Crystal, Space group, Method, Density of states within about 0.4 eV of the Fermi level [states/eV per atom], Energy of mixing from Ca4Ag3Bi and Ca4Au3Bi in the R-3m structure [meV/atom]
Ca4AgAu2Bi, R-3m, vdW-DF-cx, 0.509, 0.060